First-principles data

Q: What does rev-vdW-DF2//r2SCAN+rVV10 give for the reaction MoO2Cl2 → MoO2Cl* + Cl* at a full inhibitor layer of acetic acid (bound by AcOH → C2H3O2* + ½ H2; 6.8 per nm²), less one molecule per cell, on clean Co(0001) (simulation cell cross-section 1.47 nm²) (remark: not checked against measurements; the inhibitors move aside, over an unknown barrier)?
A: The transition-state energy (relative to the separated reactants) is -1.07 eV, the activation barrier (from the adsorbed state) is 0.16 eV and the reaction energy (from the separated reactants to the adsorbed products) is -1.32 eV.

Q: What does HSE06-D3(BJ)//r2SCAN+rVV10 give for the reaction [C4H4N]* + Hf(NMe2)4 → NMe2* + [C4H4N]Hf(NMe2)3 (Hf(NMe2)4 = tetrakis(dimethylamido)hafnium) at a full inhibitor layer of pyrrole (bound by pyrrole + OH* → C4H4N* + H2O; 3.3 per nm²), less one molecule per cell, on a-HfO2 with an OH site density of 6.7 sites/nm² (simulation cell cross-section 1.19 nm²) (remark: not checked against measurements; from a constrained structure, not a true saddle; one patch of a glass that a learned potential made; the products lie above the transition state)?
A: The transition-state energy (relative to the separated reactants) is -0.52 eV.

Q: What does r2SCAN+rVV10 give for the reaction O-[C3H9Si]* + Hf(MeCp)2Me2 → O-Hf(MeCp)2Me* + [C3H9Si]Me (Hf(MeCp)2Me2 = dimethylbis(methylcyclopentadienyl)hafnium) at a full inhibitor layer of (dimethylamino)trimethylsilane (bound by SiMe3(NMe2) + H* → SiC3H9* + C2H7N; 2.8 per nm²) on a-SiO2 with an OH site density of 4.1 sites/nm² (simulation cell cross-section 1.45 nm²) (remark: not checked against measurements; a higher saddle may lie on the way; one patch of a glass that a learned potential made; the slab has a lower form)?
A: The transition-state energy (relative to the separated reactants) is 2.51 eV and the activation barrier (from the adsorbed state) is 3.15 eV.

Task: estimate the r2SCAN+rVV10 result for the reaction HfCl4 → HfCl3* + Cl* at a full inhibitor layer of (dimethylamino)dimethyl(octyl)silane (bound by SiMe2(nOct)(NMe2) → SiC12H28N* + ½ H2; 1.3 per nm²) on bare Cu(111) (1.48 nm² cell) (remark: not checked against measurements; the inhibitors move aside, over an unknown barrier; the top may be a constrained point on the way into the layer).
Answer: transition-state energy (relative to the separated reactants) 0.14 eV and shift of the transition-state energy by the inhibitor (inhibited less uninhibited surface, each at its best site) 1.25 eV